Calculated properties

Compound & System & Method & Calculated widest gap near the Fermi level [eV] & Calculated gap between filled and empty levels [eV] \\
\hline
Bi2 Ga2 Sb2 Te9 & Ge$_{Sb}$ in a sheet, 1 of 4 replaced & PBEsol & 0.399 & 0.000 \\